Calculated properties

| formula | space group | functional | remark | energy of formation [eV/atom] | experiment |
|---|---|---|---|---|---|
| wurtzite zinc monoselenide | - | DFT (LDA) | - | -0.7 | ZnSe (F-43m): formation enthalpy = -0.8447 eV/atom (298 K) |
| In3GaN4 | R-3m | PET-OMat-S (machine-learned potential) | - | 0.2 | - |
| Ni2CaGe2 | I4/mmm | DFT-PBEsol | - | -0.6 | - |
| inverse perovskite InSc3C | - | DFT (LDA) | - | -0.8 | - |
| InGa2N3 | P3m1 | DFT-PBEsol | - | -0.3 | - |
| hexagonal Li3Sb | P63/mmc | BLYP+D3(BJ) | - | -0.8 | - |
| CsS2 | I4/mmm | DFT-PBE | doubtful: it includes the strain energy of another functional's geometry | -0.6 | - |
| HfSiC2 | P-4m2 | DFT-PBEsol | - | 0.0 | - |